Calculated properties

We ran DFT-r2SCAN on CuAu8In2 (C2/m) and found that its EFG tensor eigenvalue Vzz for Cu is -1.38 ×10²¹ V/m², its asymmetry parameter η of the Cu EFG tensor is 0.10, its magnitude of the Cu quadrupole coupling constant is 7.34 MHz, its Cu NQR frequency ν_NQR (highest line) is 3.68 MHz, its EFG tensor eigenvalue Vzz for In is -3.94 ×10²¹ V/m² and its asymmetry parameter η of the In EFG tensor is 0.85. We ran DFT-r2SCAN on orthorhombic TlFeHfS₃ (Cmcm) and found that its ΔEf is -1.10 eV per atom. When ErPdAl (P-62m) is calculated with DFT-r2SCAN, the shear modulus G is 34.2 GPa, the Young's modulus (Y) is 92.8 GPa, the Poisson ratio is 0.36, the theoretical density is 8.62 g/cm3, the modulus of hydrostatic compression is 107 GPa and the universal elastic anisotropy index is 1.7. We ran DFT-r2SCAN on orthorhombic CsLiThO₃ (Cmcm) and found that its electron band mass is 1.70 m_e. We ran DFT-r2SCAN on tetragonal Ca₂RhPd₃As₄ (P4̄m2) and found that its average Bader charge of Ca is 1.46 e, its average Bader charge of Rh is -0.36 e, its average Bader charge of Pd is -0.45 e and its average Bader charge of As is -0.30 e. We ran DFT-r2SCAN on La2Ni4CuGe3 (P-4m2) and found that its plasma frequency is 3.88 eV, its root-mean-square Fermi velocity is 3.75 ×10⁵ m/s, its product of resistivity and mean free path is 13.3 ×10⁻¹⁶ Ω m², its minimum plasma frequency is 2.97 eV, its largest principal plasma frequency is 4.26 eV and its ρλ along the most favorable axis is 11.2 ×10⁻¹⁶ Ω m². When tetragonal CaCdUF₈ (I4̄m2) is calculated with r2SCAN+U, the average volume per atom is 14.9 Å^3/atom. When orthorhombic Y₄AlS₃ (Cmmm) is calculated with DFT-r2SCAN, the ε2^inter(0.5 eV) is 28, the ε2^inter(0.75 eV) is 22, the ε2^inter(1 eV) is 20, the ε2^inter(1.25 eV) is 17, the ε2^inter(1.5 eV) is 13 and the ε2^inter(2 eV) is 10.